First-principles data

Q: What does MACE-MPA-0 (machine-learned potential) give for LaY2O4 (lanthanum yttrium oxide) (space group No. 63) (+1.5% (001) biaxial strain)?
A: The strain energy is 4.469 meV atom⁻¹ and the average of the two in-plane principal stresses (tension taken as positive) is 3.139 GPa.

Task: estimate the DFT (PBEsol) result for PbTi2SnO6 (space group Amm2) (-1.5% uniaxial strain along [100], other dimensions held) (remark: doubtful).
Answer: average electron effective mass 1.07 m₀

Q: What does DFT (PBEsol) give for Pb3Cd3S2Se4 (space group No. 164) (remark: doubtful: the gap is so narrow that the bands may be inverted)?
A: The average electron effective mass is 0.18 m₀.

Task: estimate the DFT-LDA result for intermetallic VPd2Au (space group No. 166) (remark: doubtful: it includes the strain energy of another functional's geometry).
Answer: E_f -0.13 eV atom⁻¹